First-principles data

compound	symmetry	system	measured	method	ΔEf [eV atom⁻¹]
TaHf2Si2	P4/mbm	-	-	r²SCAN	-0.8
Mo12In11CoO48	Cm	-	-	r2SCAN+U	-1.9
MgPbSr3O6	R-3c	non-spin-polarized	-	r²SCAN	-2.5
AlGa2Ti4Ge5	I-4m2	-	-	r²SCAN	-0.5
Ta3C	R-3m	-	-	GGA-PBEsol	-0.4
PbSe	Cmcm	-	PbSe (Fm-3m): formation enthalpy = -102.9 kJ/mol (298 K)	r2SCAN+rVV10	-0.6
Sc5Ge2Se2	Cmce	-	-	r2SCAN+rVV10	-1.3
Ga2Ce5Ge	I4/mcm	-	-	r²SCAN	-0.6